Simulation summary

magnesium silicofluoride (MgSiF$_{6}$) (Fm$\bar{3}$m) by DD-RSH-CAM => calculated excess of the smallest direct bandgap over the fundamental bandgap at the DD-RSH-CAM level 0.00 eV